First-principles data

r²SCAN+rVV10 gives the mercury tungsten selenide HgWSe2 [No. 187] a shear modulus μ of 22 GPa and a Young's modulus E of 57 GPa.
Boltzmann equation in r²SCAN+U predicts that B2 Co1 Ga1 O6 [No. 148] (temperature: 300) has a κl,avg at T = 300 K from r²SCAN+U of 29.0 W/mK, a lattice thermal conductivity along the least conductive direction at 300 K (BTE, r2SCAN+U) of 26.66 W/mK, a ratio of κph along the most conductive direction to that along the least conductive (300 K, Boltzmann equation, r²SCAN+U) of 1.13, a mean relative phonon linewidth at 300 K (BTE, r2SCAN+U) of 0.82 % and a wave-like tunneling fraction of the lattice thermal conductivity at 300 K from the Boltzmann transport equation with r2SCAN+U of 0.89 %.